Computed values

Ag_Ti in Al₃Ti(110) (Al-terminated, site depth 4.0 Å) / BEEF-vdW on rescaled rev-vdW-DF2 geometries (remark: the same calculation in rev-vdW-DF2 missed its lab check on pure metals) / E_sub (Ag replacing Ti, solid Ag and Ti as references): 1.60 eV
dissociation of adsorbed SiClCH₃ into adsorbed SiCH₃ and Cl on Ni(111) / optB88-vdW//rev-vdW-DF2 (remark: the same calculation in rev-vdW-DF2 missed its lab check) / forward activation barrier from the adsorbed reactant: 0.11 eV
dissociation of adsorbed CH₃C(CH₂)OH into adsorbed CH₃C(CH)OH and H on Mo(110) / harmonic transition-state theory on optB88-vdW//rev-vdW-DF2 (remark: the same calculation in rev-vdW-DF2 missed its lab check on barriers) / log10 of the forward rate coefficient in s⁻¹ at 200 °C: 10.0 / log10 of the forward rate coefficient in s⁻¹ at 300 °C: 10.6 / log10 of the forward rate coefficient in s⁻¹ at 400 °C: 11.1 / log10 of the backward rate constant in site⁻¹ s⁻¹ at 300 °C and unit coverages: 4.7 / log10 of the reactive sticking probability at 300 °C: 0.0
the reaction CH3NCH* + O* → CH3NC* + OH* on Ru(0001) / rev-vdW-DF2 / C-H bond length in the transition state (breaking bond): 1.45 Å / H-O separation at the saddle point for the nascent bond: 1.26 Å / ν_imag of the transition state (magnitude, slab frozen): 1620 cm-1 / net atomic Bader charges summed over the adsorbate in the transition state: -1.13 e / ZPVE correction to the forward barrier height: -0.20 eV
splitting of an adsorbed CCCC molecule into 2 C2 adspecies on Al/Co-terminated CoAl(110) / RPBE//rev-vdW-DF2 / forward activation barrier from the adsorbed reactant: 1.64 eV
amorphous HfO₂ with 6.7 OH/nm², reaction C6H15OSi* + H* → C6H16OSi at a full inhibitor layer of butyl(dimethylamino)dimethylsilane (bound by SiMe2(nBu)(NMe2) + H* → SiC6H15* + C2H7N; 2.5 per nm²), 1.19 nm² supercell / HSE06-D3(BJ)//r2SCAN+rVV10 (remark: r2SCAN+rVV10 missed its lab check on layers' densities and losses; one patch of a glass that a learned potential made; other bonds change too) / overall reaction energy to the desorbed, non-interacting products: 1.87 eV / reaction energy for desorption of the gaseous product: 1.58 eV
InGaZnO₄ with an amorphous structure, O atom (neighbours Zn at 1.92 Å (which has 4 O), In at 2.00 Å (4 O), In at 2.07 Å (6 O)), quenched structure 8, no defects, broadening of 1 eV, energy axis shifted so the ZnO peak matches experiment / LAK with a full core hole on r2SCAN geometries (remark: such values missed their lab check; a learned potential made the glass) / X-ray absorption onset E_onset at the O K edge (0.25 Mb criterion): 531.31 eV / normalized first moment of the O K-edge XAS spectrum over 528–548 eV: 538.52 eV / energy of the 1st of 4 peaks in the oxygen K-edge X-ray absorption spectrum: 533.4 eV / energy of the 2nd of 4 peaks in the O K-edge XANES: 537.4 eV / energy of the 3rd of 4 peaks in the O K-edge XAS spectrum: 540.2 eV / E_peak (O K-edge XAS, peak 4 of 4): 544.9 eV
zinc blende AlN with Ga on 8.33% of the cation sites, stress-free, one quasi-random Al44Ga4N48 cell / LDA / a-axis lattice parameter: 4.352 Å
amorphous SiO₂ with 4.1 OH/nm², butanoic acid adsorbed, 1.45 nm² supercell / HSE06-D3(BJ)//r2SCAN+rVV10 (remark: not checked against measurements; one patch of a glass that a learned potential made; the slab has a lower form) / E_ads of the molecule (negative = bound): -1.36 eV
the reaction WO2F2* → WOF2* + O* on W(110) / RPBE//rev-vdW-DF2 (remark: this method puts whole depositions too far uphill) / reaction energy with each species adsorbed separately: -0.66 eV
formation of the O⁺ fragment ion from gaseous In(O)H⁺ by neutral loss of InH / ωB97M-V//ωB97X-D3(BJ) (remark: not checked against measurements) / dissociation energy at 0 K: 8.15 eV
Si₂N₂O in Cmc2₁, #36, Zn_{Si}, charge -1, spin 1/2, about C1 symmetry, nucleus: O with 2 Si at 1.62 to 1.63 Å, 2.71 Å from the atom with the most spin / HSE06 / ¹⁷O principal hyperfine coupling constant (smallest in magnitude): -0.07 MHz / ¹⁷O principal hyperfine coupling constant (middle by magnitude): -0.19 MHz / largest-magnitude principal value of the ¹⁷O hyperfine tensor: -13.2 MHz / core-polarization contribution to the ¹⁷O isotropic hyperfine coupling constant: 3.32 MHz